First-principles data

At the DFT (PBEsol) level, Ti2Hf3WC3 (space group P3m1, trigonal) (remark: without LO-TO splitting) shows a highest optical phonon frequency at Γ of 636 cm⁻¹.

According to DFT (PBEsol), YTi2InC (space group P4/mmm, tetragonal) (on the lattice of ScTi2InC) has a (ρλ)_c of 15.06 10⁻¹⁶ Ω m².

At the DFT (r2SCAN) level, Y2ScNiCu2Al3 (space group Amm2) shows an E_form of -0.54 eV per atom.

According to r2SCAN+rVV10, Ru2Ni (space group I4/mmm, tetragonal) has a volume per atom of 12.5 A^3/atom.